First-principles data

silicon dangling bond with two N neighbors and one O neighbor, near the interface between Si(001) and Si4O5N2, distance from interface 1 into the amorphous Si4O5N2: 1.9 Å by r2SCAN (remark: one site in one model; the same calculation in HSE06 missed its lab check) → E(+1/0) − E_V, with E_V of Si 0.69 eV
gas-phase dissociative electron attachment e⁻ + AlH(nPr) → Al(nPr) + H⁻ by ωB97M-V//ωB97X-D3(BJ) (remark: not checked against measurements) → thermochemical threshold at 0 K 1.14 eV
diamond cubic silicon, (F_i + F_i) complex, ground-state structure at each charge state q by HSE06 (remark: the pair may not be bound) → thermodynamic transition level ε(+2/0) relative to the valence band maximum at a hydrostatic volumetric strain of +1.5% 0.066 eV
gaseous SnMe3(CF3)⁻, doublet, anion of: trimethyl(trifluoromethyl)tin by ωB97X-D3(BJ) (remark: the ion is at best metastable) → minimum Sn–C distance between central atom and ligand 2.182 Å, maximum Sn–C distance (central atom to ligand) 2.423 Å, narrowest C–Sn–C angle 91 °, maximum bond angle θ(C-Sn-C) 168 °
amorphous Zn2SiO4, reaction Si-O + HF → Si-F + H-O of one molecule with one Si-O bond, at one 1.64 Å bond picked for a low transition state, with the attacked Si bonded to 4 O, and the leaving O to 1 Si and 2 Zn at angles of 108° and 125° to the bond by transition-state theory on r2SCAN+rVV10 (remark: not checked against measurements; a learned potential made the glass; other bonds change too; the search is unsure in glasses with a metal; rough, as the saddle's unstable mode wasn't resolved; includes a lasting rearrangement of the glass; a higher saddle may lie on the way; no tunnelling or back reaction) → log10 of the reaction rate per bond in s⁻¹ at 400 °C, in equilibrium with the gas at 1 bar 7.7, log10 of the reaction rate per bond in s⁻¹ at 900 °C, in equilibrium with the gas at 1 bar 6.8
one N atom replacing one O atom in a-InGaZnO4 at a reduced density of 5.53 g/cm³, averaged over sites, Fermi level at E_C, chemical potentials from ½N2 and ½O2 by HSE06 (remark: a learned potential made the glass; not checked against measurements, and a related check on crystals missed; a single hole may be bound too weakly) → E_f (q = 0) 4.68 eV
conversion of adsorbed OCHNCHO and adsorbed oxygen into adsorbed OCHNCO and adsorbed OH on Cu(111) by r2SCAN+rVV10//rev-vdW-DF2 (remark: the same calculation in rev-vdW-DF2 missed its lab check) → E_a relative to separately adsorbed reactants 1.62 eV
gaseous WOCl by r2SCAN-D4//PBE0-D3(BJ) → energy of the broken-symmetry doublet relative to the quartet 35.9 kJ/mol
amorphous Al2O3 with 7.2 OH/nm², 1,2,4-triazole adsorbed, cell footprint 1.11 nm² by r2SCAN+rVV10 (remark: not checked against measurements; includes a surface proton's move; one patch of a glass that a learned potential made; the slab has a lower form) → adsorption energy for molecular (undissociated) adsorption, negative if favourable -1.59 eV
amorphous In-Ga-Zn oxide (In:Ga:Zn = 2:1:3), O atom (bonded to 2 In and 1 Ga; 1.78 Å from the defect) at interstitial H (charge +1; as a hydroxyl; nearest metals Ga at 2.4 Å, In at 2.6 Å, In at 2.7 Å, In at 2.8 Å and In at 3.1 Å) by HSE06 on r2SCAN geometries (remark: such values missed their lab check; a learned potential made the glass) → C_Q(¹⁷O) 4.08 MHz
half-cell reaction [VOF2(HF)(H2O)2]⁺ + H⁺ + e⁻ → [VF3(H2O)3]⁺ in water by PBE0-D3(BJ)/SMD//B3LYP-D4 with no outer waters (remark: the same calculation in ωB97M-V/SMD missed its lab check; the method's mean absolute error on like measurements is 0.38 V) → standard reduction potential E° versus the standard hydrogen electrode 1.53 V
diffusion of the Ni self-interstitial along the coincidence interface of NiAl(110) with Ru(0001), 8:15 surface unit cells, twist angle 30°, in-plane strain in Ru of -0.2% and -2.2% by r2SCAN (remark: this method missed its lab check; an idealized interface; may depend on the cell's width) → migration energy barrier in the [1-10] direction 1.51 eV
gaseous ZrS, name: zirconium monosulfide by ωB97M-V//ωB97X-D3(BJ) (remark: not checked against measurements; a ground state's spin is unsure; spin-contaminated) → adiabatic IP 6.82 eV, electron affinity (vertical) 1.32 eV, EA_adiab 1.41 eV
H2PO4⁻-mediated Si–N bond breaking in the Si(NHSiH3)2F-NHSiH3 cluster model of silicon nitride in water, microsolvated by 3 extra waters, 1 mol/L etchant, associative route by PBE0-D3(BJ)/SMD//B3LYP-D4 (remark: this method missed its lab check) → Gibbs free energy of association of the separated reactants into the reactant complex at 25 °C 14.8 kJ mol⁻¹, first transition-state free energy referenced to the reactants at infinite separation (silicon–oxygen bond formation, 25 °C) 39.1 kJ mol⁻¹, G_rel of the 1st intermediate (adduct, T = 25 °C, referenced to separated reactants) 19.5 kJ mol⁻¹, G(TS2) − G(separated reactants) for H transfer at 25 °C 27.5 kJ mol⁻¹, free energy of intermediate 2 (an adduct) with respect to the isolated reactants at 25 °C 4.2 kJ mol⁻¹, free energy of the third transition state (Si-N bond breaking) with respect to the isolated reactants at 25 °C 7.1 kJ mol⁻¹
gas-phase ion-pair formation e⁻ + SnMe2I2 → SnMe2I⁺ + I⁻ + e⁻ by B2GP-PLYP-D3(BJ)//ωB97X-D3(BJ) (remark: not checked against measurements) → thermochemical threshold at 0 K 6.70 eV
a-InGaZnO (In:Ga:Zn = 1:3:2), O atom (neighbours Ga at 1.85 Å (which has 4 O), Ga at 1.85 Å (4 O), Zn at 1.89 Å (3 O); 2.84 Å from the defect) at an O vacancy (charge 0; the missing O was bonded to 2 Ga and 1 Zn; nearest metals Ga at 1.5 Å, Ga at 1.8 Å, Zn at 2.7 Å, Ga at 3.4 Å and Zn at 3.5 Å), broadening = 1 eV, energy calibrated to expt. ZnO peak by LAK with a full core hole on r2SCAN geometries (remark: not checked against measurements; a learned potential made the glass) → O K-edge σ_abs at peak 1 of 2 1.38 Mb, maximum cross-section σ_max of O K-edge absorption peak 2 of 2 0.36 Mb
homogeneous gas reaction in which SiH2Cl2 and AlI3 swap ligands to yield SiH2ClI and AlClI2 by PW6B95-D3(BJ)//ωB97X-D3(BJ) (remark: not checked against measurements) → enthalpy barrier at 298 K with respect to the free reactants on the singlet potential energy surface 32.5 kJ mol⁻¹
pentamolybdenum trisilicide (I4/mcm), V_Si defect, Si(8h) by PBEsol + defect scattering theory (remark: not checked against measurements) → orientationally averaged specific residual resistivity (dilute limit) 22.2 μΩ cm per at.%
oxygen vacancy in amorphous Ga–Zn–O (Ga:Zn = 1:5), independent structural model 1 with 150 atoms by HISS + transition-state theory with r2SCAN prefactors (remark: a learned potential made the glass; not checked against measurements) → log10 D_eff [cm²/s] (T = 100 °C, E_F = CBM, trapping at q = 0) -27.4, log10 D_eff [cm²/s] (T = 200 °C, E_F = CBM, trapping at q = 0) -21.7, log10 D_eff [cm²/s] (T = 300 °C, E_F = CBM, trapping at q = 0) -17.9, log10 D_eff [cm²/s] (T = 400 °C, E_F = CBM, trapping at q = 0) -15.2
electron-induced heterolysis Se(OH)2 → Se(OH)⁺ + OH⁻ in the gas phase by CCSD(T)//ωB97X-D3(BJ) (remark: not checked against measurements) → thermochemical threshold at 0 K 10.26 eV
reaction Ir(acac)3(g) + Al(C2H5)3(g) → IrAl(s) + 3 CH2CCHCCH(g) + 3 C2H4(g) + 6 H2O(g), acac: acetylacetonate by rev-vdW-DF2 (remark: this method missed its lab check, putting depositions too far uphill) → E_elec(products) − E_elec(reactants) 11.62 eV, thermodynamic driving force as ΔG of reaction at 200 °C, each gas at 1 bar 2.94 eV, thermodynamic driving force as ΔG of reaction at 300 °C, each gas at 1 bar 1.31 eV, thermodynamic driving force as ΔG of reaction at 400 °C, each gas at 1 bar -0.31 eV
I1 stacking fault on (0 0 0 1) with displacement vector 1/6[2 0 -2 3] in hcp Ru by r2SCAN (remark: not checked against measurements) → stacking fault energy 0.363 J/m²
pristine GaN (10-10) facet, O atom (in C2H3O2; bonded to C, and to Ga of the surface; one of 2 alike) of reacted acetic acid (split into C2H3O2 (on Ga) and H (on N)), surface concentration Γ = 1.01 nm⁻² by r2SCAN on r2SCAN+rVV10 geometries (remark: other products may be lower) → O Bader charge (ground state) -1.24 e, net Bader charge of the core-ionized oxygen atom, core-hole charge included -0.72 e, ΔN_Bader of the adsorbate (core-hole state minus ground state, overestimates charge transfer) 0.21, highest minus lowest initial-state O 1s core-level shift (CLS) among like atoms 0.10 eV
free-standing (100) slab of tetragonal (P42/nmc) HfO2 with 8 cation layers, surface cell repeated 2 by 1, nothing adsorbed, indexed using cell edges of 3.6, 3.6 and 5.2 Å by r2SCAN+rVV10 (remark: not checked against measurements; the film left that phase as it relaxed, and what it became depends on the search) → bond length averaged over cation layer 1 as counted from each of the two surfaces 2.101 Å, bond length averaged over cation layer 2 as counted from each of the two surfaces 2.125 Å, bond length averaged over cation layer 3 as counted from each of the two surfaces 2.107 Å, bond length averaged over cation layer 4 as counted from each of the two surfaces 2.115 Å